First-principles data

r2SCAN predicts that Zr2In9 [P-3m1, no. 164] has a Zr 4d PDOS at EF (states/eV/Zr atom) of 0.84, an In 5s PDOS at EF (states/eV/In atom) of 0.13 and an In 5p PDOS at EF (states/eV/In atom) of 0.25. r2SCAN predicts that Ca2NiCuN [P4/mmm, no. 123] has an EFG tensor eigenvalue Vzz for N of -0.39 ×10²¹ V/m², an EFG asymmetry parameter η at the N site of 0.00, a N quadrupolar coupling constant CQ (absolute value) of 0.191 MHz and a highest N NQR frequency of 0.143 MHz. r²SCAN+rVV10 gives RbAg2PSe4 [I-42m, no. 121] a mean Rb Bader volume of 25.4 Å3, a mean Ag Bader volume of 23.8 Å3, a mean P Bader volume of 14.9 Å3 and a mean Se Bader volume of 30.1 Å3. r²SCAN+rVV10 predicts that Ba3GdLuS6 [R-3c] has a saturation magnetic polarisation Js of 0.27 T.